DFT results

Calculations on a F-for-O substitution complexed with an Al-for-Ti substitution in tetragonal SrTiO$_3$ (charge +1, spin 1/2, on the O site with 4 Sr and 2 Ti at a mean 2.49 Å, about C1 symmetry, nucleus: Sr with 11 O at 2.68 to 2.82 Å and 1 F at 2.94 Å, 2.72 Å from the atom with the most spin) with hybrid DFT (HSE06) (remark: some of the distortion may be the host's own; the isotropic part lacks core polarization) yield an isotropic ⁸⁷Sr hyperfine coupling constant of 5.53 MHz and a b(⁸⁷Sr) (hyperfine convention A∥ = a + 2b) of 0.37 MHz.